DFT results

tetragonal titanium nickel silicide Ti<sub>2</sub>NiSi (P4/mmm) | SevenNet-l3i5 (machine-learned potential) | formation energy: -0.63 eV per atom
tetragonal chromium iron iridium nitride CrFe<sub>5</sub>Ir<sub>2</sub>N<sub>2</sub> (I4/mmm) | r²SCAN (remark: doubtful) | formation energy: -0.12 eV per atom
MgZnCd2Te2Se2 (Cm) | r²SCAN | formation energy: -0.78 eV per atom
hexagonal barium mercury gold arsenide Ba<sub>2</sub>HgAuAs<sub>2</sub> (P-6m2) | HSE06 | formation energy: -0.86 eV per atom
rhombohedral In<sub>6</sub>AlP<sub>5</sub>As<sub>2</sub> (R3m) | BEEF-vdW (remark: doubtful: it includes the strain energy of another functional's geometry) | formation energy: -0.25 eV per atom
monoclinic intermetallic Ba<sub>3</sub>Sr<sub>5</sub>Sn<sub>16</sub> (Pm) | optB88-vdW (remark: doubtful: it includes the strain energy of another functional's geometry) | formation energy: -0.46 eV per atom
Cs3SO4H (P-43m) | MACE-MPA-0 (machine-learned potential) | formation energy: -1.59 eV per atom
D1a WNi<sub>4</sub> | GGA-PBEsol | formation energy: -0.13 eV per atom
tetragonal intermetallic RuRh (I4<sub>1</sub>/amd) | r²SCAN | formation energy: 0.06 eV per atom
triclinic Bi<sub>3</sub>SbGe<sub>2</sub>O<sub>10</sub> (P1) | GGA-PBEsol | formation energy: -1.47 eV per atom
trigonal Pb₆SSeTe₄ (P3m1, trigonal) | LDA | formation energy: -0.42 eV per atom
tetragonal intermetallic SrAu<sub>2</sub>Sn<sub>2</sub> (I4/mmm) | r²SCAN | formation energy: -0.54 eV per atom
Hf3ZnCd2Ga6 (C2/m) | r²SCAN | formation energy: -0.32 eV per atom
hexagonal intermetallic Mg<sub>3</sub>Sc<sub>3</sub>Pt<sub>2</sub> (P-62m) | r2SCAN+rVV10 | formation energy: -0.72 eV per atom
monoclinic HfPt<sub>2</sub>Se<sub>5</sub>Te (Cm) | optB86b-vdW (remark: doubtful: it includes the strain energy of another functional's geometry) | formation energy: -0.62 eV per atom
hexagonal zirconium nickel silicide ZrNi<sub>3</sub>Si<sub>2</sub> (P6/mmm) | RPA@r2SCAN (remark: doubtful: it includes the strain energy of another functional's geometry) | formation energy: -0.59 eV per atom